At the DFT-LDA level, AgCo (R-3m, No. 166) (spins alternating (0001) planes) (remark: doubtful: it includes the strain energy of another functional's geometry) shows a relative energy (reference: run with ferromagnetic initial moments) of 35.71 meV per Co atom.